Computed values

According to r2SCAN with a full core hole, an O atom (neighbours Ga at 1.87 Å (which has 4 O), Zn at 1.96 Å (4 O), Zn at 2.02 Å (4 O), Zn at 2.07 Å (4 O)) in low-density amorphous structure of InGaZnO4 at 5.53 grams per cubic centimetre (defect-free, quenched sample 7, 1 eV broadening, energy scale calibrated to ZnO's measured peak) (remark: not checked against measurements; a learned potential made the glass) has a X-ray absorption cross section at the single peak of the oxygen K edge of 1.33 Mb. According to LAK with a full core hole on r2SCAN geometries, an O atom (of a hydroxyl; neighbours In at 2.17 Å (which has 6 O), In at 2.20 Å (6 O), In at 2.44 Å (6 O); H at 1.020 Å; 1.02 Å from the defect) at interstitial H (charge +1; as a hydroxyl; nearest metals In at 2.5 Å, In at 2.6 Å, In at 2.8 Å, Ga at 2.8 Å and In at 3.1 Å) in amorphous In-Ga-O with In:Ga = 2:1 (1 eV broadening, energy scale calibrated to ZnO's measured peak) (remark: not checked against measurements; a learned potential made the glass) has an absolute height of the 1st of 2 peaks in the oxygen K-edge absorption spectrum of 0.96 Mb and an O K-edge XAS intensity at the top of peak 2 of 2 (as a cross section) of 1.54 Mb.